Calculated properties

a-SiO2 slab with 4.1 surface OH per nm², bis(cyclopentadienyl)nickel adsorbed on a full inhibitor layer of (dimethylamino)trimethylsilane (bound by SiMe3(NMe2) + H* → SiC3H9* + C2H7N; 2.8 per nm²), less one molecule per cell,, 1.45 nm² supercell, gas pressure 10 Pa
functional: transition-state theory on optB88-vdW//r2SCAN+rVV10
remark: not checked against measurements; one patch of a glass that a learned potential made; the slab has a lower form; with estimated vibrations
log10 of the equilibrium fractional coverage by the intact molecule, ignoring reactions (250 °C): -4.4

a-HfO2 slab with 6.7 surface OH per nm², MoOCl4 adsorbed, in-plane cell area 1.19 nm²
functional: transition-state theory on rev-vdW-DF2//r2SCAN+rVV10
remark: not checked against measurements; includes a rearrangement of the surface; one patch of a glass that a learned potential made
Arrhenius activation energy of molecular desorption (250 °C): 1.68 eV
log10 of the rate constant of molecular desorption in s⁻¹ (150 °C): -2.2
log10 of the rate constant of molecular desorption in s⁻¹ (250 °C): 1.6
log10 of the rate constant of molecular desorption in s⁻¹ (350 °C): 4.2
log10 of the rate constant of molecular desorption in s⁻¹ (450 °C): 6.1

bare TiN(100), Mo(CO)6 adsorbed on a full inhibitor layer of thiophene (bound by thiophene → C4H3S* + ½ H2; 3.9 per nm²), less one molecule per cell,, 1.78 nm² cell
functional: transition-state theory on rev-vdW-DF2//r2SCAN+rVV10
remark: not checked against measurements; with estimated vibrations
Arrhenius activation energy of molecular desorption (250 °C): 0.77 eV
log10 of the rate constant of molecular desorption in s⁻¹ (150 °C): 9.7
log10 of the rate constant of molecular desorption in s⁻¹ (250 °C): 11.4
log10 of the rate constant of molecular desorption in s⁻¹ (350 °C): 12.6

bare Cu(111), reaction [C5H7O2]* + Ru(tmm)(CO)3 → [C5H7O2]Ru(tmm)(CO)2* + CO (Ru(tmm)(CO)3 = tricarbonyl(trimethylenemethane)ruthenium) at a full inhibitor layer of acetylacetone (enol) (bound by Hacac → C5H7O2* + ½ H2; 2.7 per nm²), 1.48 nm² cell, gas at 10 Pa
functional: transition-state theory on r2SCAN+rVV10
remark: not checked against measurements; from a constrained structure, not a true saddle; with estimated vibrations
log10 of the prefactor of the reaction from the adsorbed state in s⁻¹ (250 °C): 12.6
log10 of the rate constant of the reaction from the adsorbed state in s⁻¹ (250 °C): -7.3